First-principles data

Task: estimate the HSE06+SOC result for In$_{2}$S$_{6}$Zn$_{3}$ in P3m1.
Answer: undoped Seebeck coefficient with scattering by density of states (600 K) -614 μV/K and undoped Seebeck coefficient with scattering by density of states (900 K) -406 μV/K